Calculated properties

harmonic transition-state theory on RPBE//rev-vdW-DF2 gives the surface reaction CH2_ads → CH_ads + H_ads on single-crystal Rh(100) a log10 k_fwd (s⁻¹) at 200 °C of 13.0, a log10 k_fwd (s⁻¹) at 300 °C of 13.1, a log10 k_fwd (s⁻¹) at 400 °C of 13.1 and a log10(k_rev/s⁻¹) at 300 °C, per site at unit coverages of 6.1.
harmonic transition-state theory on optB88-vdW//rev-vdW-DF2 predicts that splitting of RuCl2(CO)3* into RuCl2(CO)2* and CO* on the (0001) face of ruthenium with preadsorbed chlorine at 3.9 × 10¹⁴ cm⁻² (1.02 nm² surface supercell) (remark: the same calculation in rev-vdW-DF2 missed its lab check on clean surfaces' barriers; the layer rearranges into a higher form than its reference, and a lower one may exist; the saddle has no imaginary mode on a rigid slab; may be too fast, as any rise to the separated fragments isn't counted) has a log10 k_fwd (s⁻¹) at 200 °C of 9.7, a log10 k_fwd (s⁻¹) at 300 °C of 10.1 and a log10 k_fwd (s⁻¹) at 400 °C of 10.3.